{"compound": "ZnCo2Ge", "space_group": "Fm-3m", "method": "GGA-PBE", "net moment [μB/atom]": 0.09}
{"compound": "BN (boron nitride)", "space_group": "P-6m2", "expt.": "BN (phase not stated): formation enthalpy -254 kJ/mol (298 K)", "method": "GGA-PBE", "energy of formation [eV/atom]": 1.34}